First-principles data

| compound | symmetry | theory | bulk modulus B [GPa] |
|---|---|---|---|
| Zr$_{2}$TaSiC$_{4}$ | P3m1, #156 | PET-MAD-S 1.6 (machine-learned potential) | 171 |
| WMo$_{2}$S$_{3}$Te$_{3}$ | Cm, #8 | PET-OMat-S+D3(BJ) (machine-learned potential) | 70 |
| BaAu2SnS4 | I222 | SevenNet-l3i5 (machine-learned potential) | 23 |
| Hf$_{6}$Si$_{2}$P | P$\bar{6}$2m, #189 | PBEsol | 154 |